Calculations on monoclinic Cu$_{2}$Al$_{2}$Te$_{3}$Se (#5) with HISS yield a theoretical energy gap of 2.51 eV.
With MACE-MPA-0 (machine-learned potential), we obtain for cubic Sr$_{2}$LaFeO$_{6}$ (#225) (cell parameters taken from Ba$_{2}$LaFeO$_{6}$) a lowest optical-branch frequency at the BZ center (negative for an imaginary mode) of -142.8 1/cm.
With BEEF-vdW, we obtain for tetragonal Cr$_{5}$MoSi$_{2}$ (#115) a cell volume per atom of 12.1 Å³/atom.
Calculations on monoclinic RhAl (rhodium aluminide) (#10) with DFT-HSE06 yield a cell volume per atom of 13.7 Å³/atom.
Calculations on B2 CoFe with EAM (force field) (remark: without LO-TO splitting) yield a top zone-centre optical mode of 289 1/cm.
Calculations on trigonal RbCu$_{3}$OSe (#156) with MACE-MPA-0 (machine-learned potential) yield a ΔH$_{f}$ of -0.59 eV per atom.
With DFT-PBEsol, we obtain for rhombohedral ordered AlP$_{0.125}$As$_{0.875}$ (#160) a static dielectric constant ε$_{0}$ of 11.4.
With DFT-HSE06, we obtain for YZnSn2 (P4/nmm) a ΔH$_{f}$ of -0.51 eV per atom.
Calculations on TiNH (F-43m) (on the lattice of ZrNH) with DFT-r2SCAN yield a lowest optical-branch frequency at the BZ center (negative for an imaginary mode) of -317.7 1/cm.
Calculations on Ag2Zn2TeO6 (C2/m) (at 4 GPa) with DFT-PBEsol yield a cell parameter a of 5.263 Å, a unit-cell edge length b of 9.067 Å, a cell length c of 6.019 Å, a density ρ of 6.592 g/cm3, an avg. NN distance r$_{NN}$ of 1.993 Å and a d$_{min}$(Ag–first shell) of 2.090 Å.
With DFT-r2SCAN, we obtain for hexagonal ReRh$_{3}$ (#194) a phonon-induced electrical resistivity parallel to the basal plane at 300 K of 30.16 μΩ-cm, a c-axis resistivity due to electron-phonon scattering at 300 K of 45.98 μΩ-cm, a total EPC strength λ of 0.513 and an electronic mean free path ℓ at 300 K of 3.670 nm.
Calculations on tetragonal KRbAg$_{2}$Se$_{2}$ (#99) with r2SCAN+rVV10 yield a cell volume per atom of 26.5 Å³/atom.
Calculations on orthorhombic LiMgLaPd$_{2}$ (#22) with DFT (LDA) yield a DOS within ~0.4 eV of E$_{F}$ of 0.443 states/eV per atom.
With N12-SX, we obtain for orthorhombic TiTa$_{2}$Sb (#40) (remark: doubtful: the average over energy may be far from the value at the Fermi level itself, and can even change the other way) a DOS within ~0.2 eV of E$_{F}$ of 0.664 states/eV per atom.
With AM05, we obtain for La2NiSi (R3m) a theoretical energy gap of 0.00 eV.
Calculations on monoclinic AlGa$_{2}$NO$_{7}$ (#8) with DFT-r2SCAN yield a directionally averaged hole effective mass (harmonic mean) of 2.688 m₀.